Simulation summary

hexagonal La2O3 (space group P-3m1), Ge on La's site, charge -2, spin 1/2, about C1 symmetry, nucleus: La with 7 O at 2.33 to 3.15 Å, 3.71 Å from the atom with the most spin by hybrid DFT (HSE06) (remark: this charge is never the stable one; the isotropic part lacks core polarization) => ¹³⁹La A-tensor principal component (smallest in magnitude) 10.1 MHz, intermediate-magnitude principal value of the ¹³⁹La hyperfine tensor 10.7 MHz, lanthanum-139 principal hyperfine constant Azz (largest in magnitude) 21.7 MHz